{"formula": "BiCaClO₂", "sg": "Amm2", "xc": "r2SCAN+rVV10", "net spin moment [μB per atom]": 0.00}
{"formula": "Ba₂EuO₆Sb", "sg": "R3̄", "xc": "r²SCAN", "remark": "the magnetic order is undecided", "net spin moment [μB per atom]": 0.60}
{"formula": "ThSeS", "sg": "P21/c", "xc": "r2SCAN+rVV10", "net spin moment [μB per atom]": 0.00}
{"formula": "KTaS5", "sg": "P21", "xc": "r2SCAN+rVV10", "net spin moment [μB per atom]": 0.00}
{"formula": "LiFeO3", "sg": "R3c", "xc": "r2SCAN+U", "net spin moment [μB per atom]": 0.60}
{"formula": "Rh₃Si₅U₂", "sg": "Ibam", "xc": "r²SCAN", "net spin moment [μB per atom]": 0.00}
{"formula": "CoO₆Pa₂", "sg": "Pbcn", "xc": "r2SCAN+U", "net spin moment [μB per atom]": 0.00}
{"formula": "GeH2As2O8·H2O", "sg": "P1", "xc": "r2SCAN+rVV10", "net spin moment [μB per atom]": 0.00}
{"formula": "YMgPt", "sg": "P-62m", "xc": "r²SCAN", "net spin moment [μB per atom]": 0.00}
{"formula": "Cl₉Rb₃W₂", "sg": "P6₃/mmc", "xc": "HSEsol", "net spin moment [μB per atom]": 0.00}
{"formula": "MnAuGe", "sg": "P4/nmm", "xc": "r²SCAN", "net spin moment [μB per atom]": 1.36}
{"formula": "AgInMg", "sg": "F4̄3m", "xc": "r²SCAN", "net spin moment [μB per atom]": 0.00}
{"formula": "Cl₂KLa₂Ru₂", "sg": "Amm2", "xc": "r2SCAN+rVV10", "net spin moment [μB per atom]": 0.00}
{"formula": "CaF₂", "sg": "I4/mmm", "xc": "PBE", "net spin moment [μB per atom]": 0.00}
{"formula": "VP2S6", "sg": "Fdd2", "xc": "r2SCAN+rVV10", "net spin moment [μB per atom]": 0.11}
{"formula": "wurtzite-derived BeCN₂", "xc": "r²SCAN", "net spin moment [μB per atom]": 0.00}